With rev-vdW-DF2, we obtain for the band of the bend of OH bonded to Hf and Si (one mode per cell) at the reacting site after the step O-H* + Hf(NEtMe)4 → O-Hf(NEtMe)3* + HNEtMe on α-cristobalite SiO$_{2}$(101) slab bearing 4.9 single silanols (≡Si-OH) per square nanometer of surface (supercell cross-section 1.6 nm²) (remark: not checked against measurements; the product may have lower forms) an IR intensity per cell from the dynamic dipole normal to the surface of 33 km/mol. With rev-vdW-DF2, we obtain for the band of the Ge-Cl stretch of Cl bonded to Ge (one mode per cell) at the reacting site before the step Cl* + H* → HCl(g) (at neighbouring atoms of two dimers in one row (Ge-Cl and Ge-H)) on otherwise clean Si(001)-2×1 (2.4 nm² cell) (remark: not checked against measurements) an IR intensity per cell from the dynamic dipole normal to the surface of 15 km/mol.